{"formula": "SrPtIn intermetallic", "sg": "P213", "case": "(001)-oriented surface, thickness t = 10.5 Å", "xc": "r2SCAN", "surface energy [J/m2]": 0.79}